formula & symmetry & functional & imaginary part of the interband dielectric function at 0.5 eV & imaginary part of the interband dielectric function at 0.75 eV & imaginary part of the interband dielectric function at 1 eV & imaginary part of the interband dielectric function at 1.25 eV & imaginary part of the interband dielectric function at 1.5 eV & imaginary part of the interband dielectric function at 2 eV \\
\hline
CuErAs$_{2}$ & P4/nmm, #129 & r2SCAN & 24 & 20 & 12 & 11 & 11 & 12 \\